Calculations on the recoil ejection of H from the surface of initially bare Si(100), with buckled dimers (p(2×2)), then modified (added HBr: 0.8 per nm²) (kick along the outward normal to the H atom, which has 1 H-Si bond to the surface and lies 0.63 Å below the highest atom, 1.18 nm² cell at 0 K, one trajectory after a recoil of 3.687 eV) with r2SCAN molecular dynamics yield a m(H) within the atomic spheres at t = 2.14 fs of 0.00 μB, a m(H) within the atomic spheres at t = 4.96 fs of 0.00 μB, a m(H) within the atomic spheres at t = 9.22 fs of 0.32 μB and a m(H) within the atomic spheres at t = 15.28 fs of 0.36 μB.